1. rhombohedral GeSi<sub>3</sub> (R3m, #160), -1.2% strain applied along the [0001] axis: GFN1-xTB (tight binding) electron effective mass 0.34 mₑ
2. monoclinic Hg<sub>2</sub>SO<sub>4</sub> (P2/c, #13), ε<sub>biax</sub> = -3% in the (001) plane, all other strains zero: r2SCAN+D3(BJ) electron effective mass 0.39 mₑ
3. monoclinic Sc<sub>4</sub>InBN<sub>6</sub> (Cm, #8): vdW-DF-cx electron effective mass 0.64 mₑ
4. delafossite AgAlO<sub>2</sub> (R-3m, #166): DFT (LDA) electron effective mass 0.32 mₑ
5. rhombohedral Sr<sub>2</sub>BN<sub>2</sub>Cl (R-3m, #166): DFT-PBE electron effective mass 0.42 mₑ
6. Ruddlesden–Popper Sr3Ti2O7 (I4/mmm): optB88-vdW electron effective mass 0.63 mₑ
7. orthorhombic ZrTi<sub>3</sub>O<sub>8</sub> (Immm, #71), under biaxial strain of +1% in the (001) plane: DFT-PBEsol electron effective mass 0.98 mₑ
8. YbZnS2 (R-3m), at 8 GPa: LAK electron effective mass 0.35 mₑ
9. rhombohedral ZnZrO<sub>3</sub> (R3c, #161): DFT-PBE electron effective mass 0.48 mₑ
10. CaHf2O5 (Cmcm), +1.5% biaxial strain in the (001) plane: DFT-r2SCAN electron effective mass 1.68 mₑ
11. tetragonal CaSrTi<sub>2</sub>O<sub>6</sub> (P4/mmm, #123), cell parameters taken from CaSrHf<sub>2</sub>O<sub>6</sub>: mBJ (remark: doubtful) electron effective mass 0.92 mₑ
12. tetragonal SnSi<sub>4</sub>Ge<sub>5</sub> (I-4m2, #119): GFN1-xTB (tight binding) (remark: doubtful: the gap is so narrow that the bands may be inverted) electron effective mass 0.24 mₑ
13. cubic ScGe<sub>2</sub>TaO<sub>6</sub> (Fm-3m, #225), external pressure of 4.5 GPa: DFT-PBE electron effective mass 0.29 mₑ
14. hexagonal Bi<sub>2</sub>InGaO<sub>6</sub> (P-6m2, #187), external pressure of 1.5 GPa: SCAN electron effective mass 0.38 mₑ
15. YLuO3 (R-3c): DFT-PBE electron effective mass 0.46 mₑ
16. tetragonal BaCaTi<sub>2</sub>O<sub>6</sub> (P4/mmm, #123), under biaxial strain of +3% in the (110) plane: DFT-PBE electron effective mass 0.61 mₑ